Calculated properties

| Formula | System | Theory | Remark | ΔE_rxn per molecule (vs uncoated surface + gas, negative if favourable) [eV] | Area-normalized reaction energy with respect to the uncoated substrate and the vapor (negative values favorable) [eV/nm²] | Substrate work function before coating [eV] |
|---|---|---|---|---|---|---|
| pristine (100) facet of Cu | ordered monolayer of the phosphonic acid C8H19O3P (R-PO(OH)2 → RPO3* + H2, R = octyl), 5.26 molecules/nm², 2 per cell | rev-vdW-DF2 | not checked against measurements | -0.91 | -4.8 | 4.81 |